DFT results

We ran GGA-PBEsol on a neutral interstitial Li atom (Li_i) in body-centered tetragonal ZnO (32-atom simulation cell, +3% equibiaxial strain parallel to (001)) and found that its max. displacement of host atoms is 0.289 Å.
We ran B3LYP on tetragonal ordered SrZr0.5Ti0.5O3 (I4/m) and found that its calculated energy band gap is 4.6 eV.
When orthorhombic In2GaAs2Sb (Imm2) is calculated with GGA-PBEsol, the V/N is 28 Å^3/atom.
We ran GGA-PBEsol on a sheet of Al6Te2SSe3 and found that its a is 6.588 Å and its vertical height h between the lowest and highest atoms is 5.143 Å.